Calculated properties

compound, case, theory, remark, "segregation energy from its most stable form, off the lattice sites beside an empty Co site, in bulk CoSi2 (negative if bound) (most stable site) [eV]"
Mg substituting for Co at the coincidence interface of Si-terminated CoSi2(111) with N-terminated WC-type TaN(0001), "one solute atom per 0.86 nm², matched at 7:12 surface cells, rotated by 10.9°, TaN strained by -2.2% and -2.2%", RPBE, "not checked against measurements; an idealized interface, with no sites tried inside the TaN; may depend strongly on the coverage; a lower structure may exist; the clean interface may be only metastable; the solute relaxes over 1 Å off that site", -3.30